Simulation summary

Task: estimate the DFT (r2SCAN) result for hexagonal lanthanum lutetium scandium oxide La2LuScO6 (No. 187).
Answer: mean electron effective mass 0.55 electron masses